Computed values

According to r²SCAN, a neutral Zn vacancy in NiZn<sub>15</sub>Si<sub>16</sub>P<sub>32</sub> (space group No. 3) (at the Zn-rich extreme) has a defect formation energy of 3.36 eV.
According to r²SCAN, the (010) surface of CrB-type YSi (space group Cmcm) (remark: on (010), next to Si and Y, at a higher saddle than the lowest, with the bond at 1.41 Å) has a r²SCAN transition state energy for dissociative chemisorption of N<sub>2</sub> of -0.03 eV.
At the r2SCAN+rVV10 level, the (100) surface of K3SbO3 (space group P213) shows a surface energy per unit area of 0.50 J/m².
At the r²SCAN level, the scandium molybdenum germanide ScMoGe (space group No. 139) shows a ΔH<sub>f</sub> of -0.57 eV/atom.